Simulation summary

Ti₅Ir (C2/m) by PET-MAD-S 1.6 (machine-learned potential) => bulk modulus K 127 GPa
Ba₂UAu₂S₅ (C2/m) by PET-OMat-S+D3(BJ) (machine-learned potential) => lowest zone-centre optic mode frequency (negative when imaginary) 30.94 cm^-1
La₂FeAlO₆ (P4/mmm) by PBEsol (remark: doubtful) => average volume per atom 11 Å³ per atom
Mn₆ZnGe (P-6m2) by HSE06 => density of states N(E) averaged over approximately E_F ± 0.2 eV 0.409 states/eV per atom, spin polarisation near the Fermi level -43.89 %, maximum site-projected spin moment 3.442 Bohr magnetons